First-principles data

a bilayer heterojunction with a WSe2 top layer and a polar CuBiP2Se6 bottom layer ((2×2) on (1×1), polar sheet strained to be commensurate, its out-of-plane polarisation away from the WSe2 stacked on its non-Cu side) was studied in HSE06 on r2SCAN+rVV10 geometries (remark: not checked against measurements), where its valence band offset (WSe2's edge minus the polar layer's) equals 0.866 eV, its valence band edge of WSe2 relative to the vacuum below the polar layer equals -5.223 eV, its conduction band offset (WSe2's edge minus the polar layer's) equals 0.681 eV and its conduction band edge of WSe2 relative to the vacuum below the polar layer equals -3.188 eV.
Within optB86b-vdW, a monolayer of ZrS2 atop a polar In2Te3 monolayer isostructural with α-In2Se3 (cells: 2×2 on √3×√3, twist: 30°, polar layer: strained to match, dipole away from ZrS2, sixfold side at the interface) (remark: not checked against measurements) is found to have a valence band offset (ZrS2's edge minus the polar layer's) of -0.912 eV, a valence band edge of ZrS2 relative to the vacuum below the polar layer of -5.440 eV, a conduction band offset (ZrS2's edge minus the polar layer's) of -0.322 eV and a conduction band edge of ZrS2 relative to the vacuum below the polar layer of -4.346 eV.